## SiO2-on-silicon system with (001) substrate orientation, interstitial H (charge -1; 8.9 Å into the Si from the interface; nearest its centre are H at 0.0 Å, Si at 1.7 Å and Si at 2.5 Å) in a stack
PBEsol on HSE06 geometries results
remark: atoms' shifts narrowly missed their lab check; one small model of the interface
average initial-state Si 2p BE shift due to the defect for 4 atoms 4.4 Å from its center: -0.27 eV

## gaseous Rh(acac)(C2H4)2, name: (acetylacetonato)bis(ethylene)rhodium
G0W0@ωB97X-D3(BJ)//ωB97X-D3(BJ) results
remark: not checked against measurements
vertical ionization energy from occupied level 13 (counted from the HOMO, degenerate levels as one): 13.2 eV
vertical ionization energy from occupied level 14 (counted from the HOMO, degenerate levels as one): 13.6 eV
vertical ionization energy from occupied level 15 (counted from the HOMO, degenerate levels as one): 13.7 eV
vertical ionization energy from occupied level 16 (counted from the HOMO, degenerate levels as one): 14.2 eV
vertical ionization energy from occupied level 17 (counted from the HOMO, degenerate levels as one): 14.3 eV
vertical ionization energy from occupied level 18 (counted from the HOMO, degenerate levels as one): 14.5 eV

## amorphous Al2O3 with 7.2 F per nm², surface Al atom (bonded to 4 O and F, and to O of the adsorbate; 1.8 Å below the adsorbate-free surface's top heavy atom) beside intact adsorbed RuO4, coverage 0.90 per nm²
r2SCAN on r2SCAN+rVV10 geometries results
remark: one small patch, and a learned potential made the glass; the surface is metastable, as it has a lower form
net Bader charge of the aluminum atom in the ground state: 2.53 e
Bader charge of Al with the core hole (hole charge included): 2.99 e

## bare Cu(100), C atom (bonded to H and 2 C, and to Cu of the surface) of intact adsorbed acetylacetone (enol), coverage 0.99 per nm²
PBEsol ΔSCF on r2SCAN+rVV10 geometries results
remark: not checked against measurements
core-level C 1s binding-energy shift (relative to C bonded to H and 2 C in gaseous Hacac, after adding the adsorbate-free surface's work function): -1.32 eV

## bare (10-10) facet of hexagonal wurtzite ZnO, I atom (bonded to 2 Zn of the surface) of reacted SiH2I2 (split into H2ISi (on O and Zn) and I (on Zn)), adsorbate coverage of 0.75 per nm²
PBEsol ΔSCF on r2SCAN+rVV10 geometries results
remark: its lab check passed, but had no case like this; other products may be lower
I 3d5/2 BE (vs. E_vac of the adsorbate-free surface, one-point calibration to experiment): 624.99 eV

## a-In-Zn-O (cation ratio In:Zn = 2:1), O atom (bonded to 2 In and 1 Zn at 1.94 to 2.15 Å), sample 3, generated by quenching, no defect introduced
r²SCAN results
remark: such values missed their lab check; a learned potential made the glass
¹⁷O quadrupole coupling constant (C_Q): 4.03 MHz
electric-field-gradient (EFG) asymmetry η: 0.88

## a shorted capacitor of polar (Pca21) Hf0.5Zr0.5O2 (001) between RuAl(110) electrodes, 8 cation planes thick, ordered alloy, CsCl-type RuAl strained to fit the film, abrupt single-domain model, polarization counted from cubic fluorite, with 1 O removed for each outermost cation at its top interface, polarized toward the top interface
PBEsol on r2SCAN+rVV10 geometries results
remark: not checked against measurements; includes any change in the interface's reconstruction
uncorrected oxygen removal energy at the stoichiometric interface with respect to O2 at 0 K: 3.95 eV per O removed

## pristine (111) facet of Pd, ordered monolayer of the phosphonic acid C18H39O3P (R-PO(OH)2 → RPO3H* + ½ H2, R = octadecyl), grafting density 4.36 molecules/nm², 2 per simulation cell
BEEF-vdW on rev-vdW-DF2 geometries results
remark: not checked against measurements; r2SCAN+rVV10's magnetism here may be an artefact; without spin, though the layer may be magnetic
energy of reaction per attached molecule starting from the unfunctionalised substrate and the gas (negative if downhill): -1.45 eV